Computed values

Q: What does PBE0-D3(BJ)//ωB97X-D3(BJ) give for the DD process e⁻ + Fe(CO)3(THF) → Fe(CO)3⁻ + THF⁺ + e⁻ in the gas phase (thf: tetrahydrofuran) (remark: not checked against measurements; a ground state's spin is unsure)?
A: The thermochemical threshold energy at 0 K is 8.49 eV.

Task: estimate the B2GP-PLYP-D3(BJ)//ωB97X-D3(BJ) result for the gas-phase dissociative ionization e⁻ + Hf(OMe)4(OMe2) → Hf(OMe)3(OMe2)⁺ + OCH3 + 2 e⁻ (remark: not checked against measurements).
Answer: thermochemical threshold energy at 0 K 9.16 eV

Task: estimate the CCSD(T)//ωB97X-D3(BJ) result for the gas-phase dissociative ionization e⁻ + GeMe3(NSi2H6) → GeMe3 + NSi2H6⁺ (rearranged) + 2 e⁻ (remark: not checked against measurements).
Answer: thermochemical threshold energy at 0 K 10.07 eV

Task: estimate the B2GP-PLYP-D3(BJ)//ωB97X-D3(BJ) result for the reaction BCl2(NiPr2)(g) + e⁻ → BCl2⁻(g) + NiPr2(g) (remark: not checked against measurements).
Answer: thermochemical threshold energy at 0 K 3.98 eV

Task: estimate the B2GP-PLYP-D3(BJ)//ωB97X-D3(BJ) result for the gas-phase ion-pair formation e⁻ + Y(OH)(OiPr)2 → Y(OH)(OiPr)⁺ + OiPr⁻ + e⁻ (remark: not checked against measurements).
Answer: thermochemical threshold energy at 0 K 8.57 eV

Task: estimate the CCSD(T)//ωB97X-D3(BJ) result for the gas-phase ion-pair formation e⁻ + InCl2(NEtMe) → InCl2⁻ + NEtMe⁺ (rearranged) + e⁻ (remark: not checked against measurements).
Answer: thermochemical threshold energy at 0 K 4.35 eV

Q: What does r2SCAN-D4//ωB97X-D3(BJ) give for the gas-phase dissociative ionization e⁻ + Cr(CO)4(NMe3) → Cr(CO)3(NMe3)⁺ + CO + 2 e⁻ (remark: not checked against measurements; a ground state's spin is unsure)?
A: The thermochemical threshold energy at 0 K is 8.43 eV.

Task: estimate the ωB97M-V//ωB97X-D3(BJ) result for the reaction Mn(CF3)(CO)5(g) + e⁻ → Mn(CF3)(CO)4⁺(g) + CO(g) + 2e⁻ (remark: not checked against measurements; far from the other functionals; the double hybrid and the other functionals disagree; a ground state's spin is unsure).
Answer: thermochemical threshold energy at 0 K 9.63 eV

Task: estimate the CCSD(T)//ωB97X-D3(BJ) result for the gas-phase ion-pair formation e⁻ + TeMePh → TeMe⁻ + Ph⁺ + e⁻ (remark: not checked against measurements).
Answer: thermochemical threshold energy at 0 K 9.27 eV

Task: estimate the B2GP-PLYP-D3(BJ)//ωB97X-D3(BJ) result for the gas-phase dissociative ionization e⁻ + Hf(NHMe)(NMe2)3 → Hf(NMe2)3⁺ + NHMe + 2 e⁻ (remark: not checked against measurements).
Answer: thermochemical threshold energy at 0 K 9.52 eV

Task: estimate the ωB97M-V//ωB97X-D3(BJ) result for the gas-phase dissociative electron attachment e⁻ + YCp2Br → YCp2⁻ + Br (remark: not checked against measurements; spin-contaminated).
Answer: thermochemical threshold energy at 0 K 4.61 eV

Q: What does ωB97M-V//ωB97X-D3(BJ) give for the gas-phase dissociative electron attachment e⁻ + Zr(SiMe3)(OMe)3 → Zr(SiMe3)(OMe)2⁻ + OCH3 (remark: not checked against measurements; a ground state's spin is unsure)?
A: The thermochemical threshold energy at 0 K is 4.66 eV.

Q: What does B2GP-PLYP-D3(BJ)//ωB97X-D3(BJ) give for the gas-phase ion-pair formation e⁻ + MnCp(CO)(N2) → Mn(CO)(N2)⁺ + Cp⁻ + e⁻ (remark: not checked against measurements; a ground state's spin is unsure; spin-contaminated)?
A: The thermochemical threshold energy at 0 K is 7.73 eV.

Task: estimate the CCSD(T)//ωB97X-D3(BJ) result for the gas-phase dissociative electron attachment e⁻ + Si(nBu)Cl3 → Si(nBu)Cl2⁻ + Cl (remark: not checked against measurements).
Answer: thermochemical threshold energy at 0 K 2.55 eV

Q: What does r2SCAN-D4//ωB97X-D3(BJ) give for the gas-phase ion-pair formation e⁻ + Mo(PMe3)2 → Mo(PMe3)⁻ (as loosely held pieces) + PMe3⁺ + e⁻ (remark: not checked against measurements)?
A: The thermochemical threshold energy at 0 K is 8.15 eV.

Q: What does r2SCAN-D4//ωB97X-D3(BJ) give for the gas-phase dissociative ionization e⁻ + SbCl3(OMe2) → SbCl2(OMe2)⁺ + Cl + 2 e⁻ (remark: not checked against measurements)?
A: The thermochemical threshold energy at 0 K is 10.15 eV.